Formula, Symmetry, System, Method, E_surf [J m-2]
hexagonal Fe-Pt-Ga compound FePtGa(112̄4) surface, P6₃/mmc, -, r2SCAN, 1.4
hexagonal magnesium molybdenum nitride (Mg₃MoN₄), P6₃mc, (101̄0) surface plane, r2SCAN, 1.2
hexagonal Zr₃Ta₃Si₂B(213̄1) surface, P6̄2m, -, r2SCAN, 2.5
Sc2S3, Fddd, (012) surface, r²SCAN+rVV10, 0.8